| compound | case | method | Mo–Ge distance for the bond formed in the reaction, in the product [angstrom] |
|---|---|---|---|
| Ge(111) with one H atom bonded to every first-layer Ge atom | reaction Ge-H* + MoO2Cl2 → Ge-MoO2Cl* + HCl (ligand exchange on a hydrogen-ended surface), 1.25 nm² cell | r²SCAN+rVV10 | 2.57 |